crystal  space group  theory  result
rhombohedral N2TiY  R-3m, no. 166  r2SCAN  11 component of the elastic stiffness tensor in Voigt notation 401 GPa; 12 component of the elastic stiffness tensor in Voigt notation 115 GPa; 13 component of the elastic stiffness tensor in Voigt notation 127 GPa; 33 component of the elastic stiffness tensor in Voigt notation 458 GPa; 44 component of the elastic stiffness tensor in Voigt notation 171 GPa; 14 component of the elastic stiffness tensor in Voigt notation 0.2 GPa
tetragonal BaBiMgSb  I4/mmm, no. 139  r2SCAN+rVV10  small-sphere absorption in water over the 400–700 nm range 8.8 μm²/μm³; small-sphere absorption in water over the 700–1350 nm range 17 μm²/μm³
trigonal Be2H8K3Li  P-3m1, no. 164  r2SCAN shifted to the HSE06 gap  index of refraction at 589 nm for light polarized perpendicular to the c-axis 1.69; n (E ∥ c, λ = 589 nm) 1.67
ScTi5N4  C2/m  r2SCAN  real part of the dielectric constant at a wavelength of 633 nm -1.5; dielectric loss factor ε″ at 633 nm wavelength 19
Na3Sr3BiSb2  P-62m  r2SCAN+rVV10  m_n* parallel to the (001) plane 0.36 m_0; electron effective mass m_e* along the c direction 0.12 m_0
Cs2ZnCl4  Pnma  r2SCAN+rVV10  electron effective mass m_e* along the a direction 0.43 m_0; electron effective mass m_e* along the c direction 0.43 m_0; electron effective mass along [010] 0.44 m_0
tetragonal Co2Ga2Mg  P4/m, no. 83  r2SCAN  B/G 1.64; longitudinal wave velocity 5.50 km/s; speed of sound (transverse waves) 3.19 km/s; mean sound velocity v_m 3.54 km/s; Debye temperature 443 K; minimal lattice thermal conductivity (k_min) 1.2 W m⁻¹ K⁻¹
monoclinic CaS4Ti2  C2/m, no. 12  r2SCAN  titanium 3d occupation number per atom 2.7; Ti 3d-band center vs. E_F (occupied states) -2.86 eV; sulfur 3p occupation number per atom 4.9; S 3p-band center vs. E_F (occupied states) -3.78 eV